DFT results

cubic perovskite CaNiH<sub>3</sub>, Mg<sub>Ca</sub>, 1 of 8 replaced by GGA-PBEsol → a-axis length 3.460 angstrom, mean dopant–neighbour distance over the 12 closest atoms 2.461 angstrom, ΔV/V (per-atom volumes) -1.881 %
TiSnS4 (space group P-3m1) by PBE+D3(BJ) → a-axis length 3.530 angstrom, cell length c 11.36 angstrom
In2PSb (space group P3m1) by GGA-PBE → a-axis length 4.425 angstrom, cell length c 7.308 angstrom, theoretical density 5.123 g cm⁻³, average nearest-neighbor distance ⟨d<sub>NN</sub>⟩ 2.654 angstrom, shortest interatomic contact 2.583 angstrom
Cd<sub>2</sub>HgSe<sub>3</sub> (space group P3m1, #156) by GGA-PBEsol → a-axis length 4.323 angstrom, cell length c 10.57 angstrom
cubic BaSnO3 (space group Pm-3m), V substituting for Sn, 25% V by GGA-PBEsol → a-axis length 4.076 angstrom, mean dopant–neighbour distance over the 6 closest atoms 1.969 angstrom, ΔV/V (per-atom volumes) -3.538 %
Mo<sub>6</sub>C<sub>5</sub> (space group C2/m, #12) by r²SCAN → a-axis length 5.362 angstrom, b lattice parameter 9.347 angstrom, cell length c 5.305 angstrom
ordered NbW<sub>0.5</sub>Mo<sub>0.5</sub> (space group Cmmm, #65) by GGA-PBEsol → a-axis length 3.194 angstrom, b lattice parameter 4.542 angstrom, cell length c 9.024 angstrom, theoretical density 11.81 g cm⁻³, average nearest-neighbor distance ⟨d<sub>NN</sub>⟩ 2.759 angstrom, shortest interatomic contact 2.754 angstrom
SnSi5 (space group Fmm2), Ge substituting for Si (site 6 of 7), 1 in 30 by GGA-PBEsol → a-axis length 3.963 angstrom, b lattice parameter 9.558 angstrom, cell length c 29.77 angstrom, mean dopant–neighbour distance over the 4 closest atoms 2.425 angstrom, ΔV/V (per-atom volumes) 0.354 %
TiNbSi<sub>2</sub> (space group Immm, #71) by GGA-PBE → a-axis length 3.573 angstrom, b lattice parameter 4.542 angstrom, cell length c 7.538 angstrom, theoretical density 5.346 g cm⁻³, average nearest-neighbor distance ⟨d<sub>NN</sub>⟩ 2.585 angstrom, shortest interatomic contact 2.572 angstrom
rhombohedral In<sub>2</sub>O<sub>3</sub>, Zr<sub>In</sub>, 1 of 12 replaced by r²SCAN → a-axis length 5.534 angstrom, cell length c 14.62 angstrom, mean dopant–neighbour distance over the 6 closest atoms 2.131 angstrom, ΔV/V (per-atom volumes) 1.338 %
AlSb (space group P3m1) by GGA-PBEsol → a-axis length 4.351 angstrom, cell length c 7.154 angstrom
Zn2SSe (space group R3m) by GGA-PBEsol → a-axis length 3.887 angstrom, cell length c 19.06 angstrom
La<sub>5</sub>YO<sub>9</sub> (space group R3, #146), N<sub>O</sub> (site 2 of 5), 1 of 18 replaced by GGA-PBE → a-axis length 6.763 angstrom, cell length c 18.36 angstrom, mean dopant–neighbour distance over the 4 closest atoms 2.420 angstrom, ΔV/V (per-atom volumes) 0.181 %
BeGeAs<sub>2</sub> (space group R3m, #160), Ga<sub>Ge</sub>, 1 of 7 replaced by GGA-PBEsol → a-axis length 3.813 angstrom, cell length c 18.70 angstrom, mean dopant–neighbour distance over the 4 closest atoms 2.444 angstrom, ΔV/V (per-atom volumes) -0.132 %
Sb<sub>2</sub>Te<sub>3</sub> (space group Immm, #71) by GGA-PBEsol → a-axis length 4.351 angstrom, b lattice parameter 6.224 angstrom, cell length c 22.60 angstrom
CdHg<sub>2</sub>Te<sub>3</sub> (space group Imm2, #44) by GGA-PBEsol → a-axis length 4.611 angstrom, b lattice parameter 13.81 angstrom, cell length c 6.498 angstrom, theoretical density 7.195 g cm⁻³, average nearest-neighbor distance ⟨d<sub>NN</sub>⟩ 2.816 angstrom, shortest interatomic contact 2.813 angstrom